Simulation summary

We ran DFT-PBEsol on substitutional iodine on the sulfur site (I_S) in LuRbOS (R3m, No. 160) (1 in 7) and found that its calculated maximum bandgap in the neighbourhood of the Fermi energy is 1.801 eV and its calculated energy of the lowest unoccupied state relative to the highest occupied state is 0.000 eV.

We ran PBE0 on a neutral germanium-on-tin antisite defect (Ge_Sn) (site 2 of 2) in ordered Sn₀.₇₅Ge₀.₂₅O₂ (Immm, No. 71) (24-atom cell) and found that its calculated maximum bandgap in the neighbourhood of the Fermi energy is 3.158 eV and its calculated energy of the lowest unoccupied state relative to the highest occupied state is 3.158 eV.

We ran PBEsol0 on substitutional selenium on the sulfur site (Se_S) in HgCdSTe (R3m, No. 160) (1 in 7) and found that its calculated maximum bandgap in the neighbourhood of the Fermi energy is 0.958 eV and its calculated energy of the lowest unoccupied state relative to the highest occupied state is 0.958 eV.

We ran DFT-PBEsol on a neutral oxygen vacancy (V_O) (site 2 of 3) in ordered Ge₀.₂₅Si₀.₇₅O₂ (Cmmm, No. 65) (24-atom cell) and found that its calculated maximum bandgap in the neighbourhood of the Fermi energy is 2.990 eV and its calculated energy of the lowest unoccupied state relative to the highest occupied state is 2.990 eV.